## TiPtGe2 [Pmn21]
LAK results
N(E) within ~0.4 eV of E_F: 0.400 states/eV per atom

## MnNiSeTe [P3m1]
SevenNet-l3i5 (machine-learned potential) results
remark: doubtful: it relaxed to a cell whose proportions differ from the given one's by over 8%
volume: 17.9 Å³/atom

## Mg4S2TeSe [R3m], 1 + 1 superlattice
GGA-PBEsol results
density: 2.953 g/cm³
average nearest-neighbor distance ⟨d_NN⟩: 2.507 Å
lattice constant a: 4.173 Å
c-axis length: 41.16 Å
average distance d_avg from Te to the 4 nearest atoms: 2.717 Å
average distance d_avg from Se to the 4 nearest atoms: 2.565 Å

## CsKAl2F8 [P-4m2], 1 + 1 superlattice
r²SCAN results
effective mass of electrons: 0.57 mₑ

## WGaB [Cmcm]
r²SCAN results
volume: 11.6 Å³/atom

## MnFeCo2Ni2 [P4mm], m/n superlattice, m = 1, n = 1
r2SCAN+rVV10 results
remark: doubtful: it includes the strain energy of another functional's geometry
formation energy from the elements: 0.05 eV atom⁻¹

## In4Al2PNSb4 [P-4m2], 1 + 1 superlattice
PET-MAD-S 1.6 (machine-learned potential) results
bulk modulus B_0: 58 GPa

## ordered Mg0.25Cd0.75S [P-43m]
GLLB-SC results
calculated bandgap energy: 3.08 eV

## WS2, free-standing 2D crystal
r2SCAN+rVV10 results
IP: 5.89 eV

## MoWS2Se2 [P-6m2], m/n superlattice, m = 1, n = 1
PET-OMAD-S+D3(BJ) (machine-learned potential) results
elastic constant C44: 29.11 GPa
maximum zone-centre vibrational frequency of the computational cell: 452.5 1/cm
polycrystalline Poisson's ratio ν (Hill average): 0.230

## Al2PAs [R3m]
MACE-MPA-0 (machine-learned potential) results
formation energy from the elements: -0.55 eV atom⁻¹

## InAlGaN3 [Pmm2], m/n superlattice, m = 2, n = 2
GGA-PBEsol results
directionally averaged hole effective mass (harmonic mean): 0.372 mₑ

## ordered Zr0.5Ti0.5 [P-6m2], m/n superlattice, m = 3, n = 3
GGA-PBEsol results
volume: 19.5 Å³/atom

## WSSe, free-standing 2D crystal
HSE06@PBE results
calculated bandgap energy: 2.37 eV

## CoBr2, sheet
vdW-DF2 results
net magnetic moment μ: 1.00 μB/atom

## FeBr2, free-standing 2D crystal
rev-vdW-DF2 results
lattice constant a: 3.670 Å
average nearest-neighbor distance ⟨d_NN⟩: 2.602 Å
thickness excluding van der Waals radii: 3.022 Å

## BeSiCS, free-standing 2D crystal, bilayer, 0° twist, S atop Be
PBEsol+D3(BJ) results
remark: doubtful
IP: 4.64 eV

## TiGaAl2Sb4 [P-4m2]
GGA-PBE results
largest local spin magnetic moment μ_spin: 0.847 Bohr magnetons

## PbSi2Ge3 [Imm2]
LDA results
polycrystalline transverse sound velocity: 2.889 km/s
elastic Debye temperature θ_D: 334.6 K

## TaNb3Bi2P2 [Pmm2]
GGA-PBE results
N(E) within ~0.4 eV of E_F: 0.449 states/eV per atom

## Cs2CdPbBr3Cl3 [R3m], m/n superlattice, m = 1, n = 1
GGA-PBEsol results
directionally averaged hole effective mass (harmonic mean): 0.562 mₑ

## ScInGaN3 [Imm2]
WC results
calculated bandgap energy: 0.98 eV

## paraelectric SbSI [Pnma]
PET-OMat-S+D3(BJ) (machine-learned potential) results
formation energy from the elements: -0.55 eV atom⁻¹
experiment: SbSI (phase not stated): formation enthalpy = -25.4 kcal/mol (vapour pressure measurement)

## FeCo2CSn [P4/mmm]
PET-OMat-S (machine-learned potential) results
volume: 11.3 Å³/atom

## Fe4NiPtB6 [C2/m], m/n superlattice, m = 2, n = 2
GGA-PBE results
net magnetic moment μ: 0.24 μB/atom

## rhombohedral NiSe
r²SCAN results
N(E) within ~0.4 eV of E_F: 0.535 states/eV per atom

## Nb3CN2 [P-6m2]
PET-OMat-S (machine-learned potential) results
bulk modulus B_0: 296 GPa

## In2AlGaAs2P2 [Pmm2], m/n superlattice, m = 1, n = 1
GGA-PBEsol results
volume: 24.0 Å³/atom

## YTaGe2 [Pmc21]
GGA-PBEsol results
volume: 18.5 Å³/atom

## HfTiZr2N4 [Cm], m/n superlattice, m = 1, n = 1
r²SCAN results
formation energy from the elements: -1.90 eV atom⁻¹

## zinc-blende Si0.5Ge0.5 [F-43m], m/n superlattice, m = 1, n = 1
GGA-PBEsol results
Voigt–Reuss–Hill shear modulus: 57.47 GPa
aggregate Young's modulus Y (VRH): 139.4 GPa

## GeC3 [P-4m2]
GGA-PBE results
volume: 8.7 Å³/atom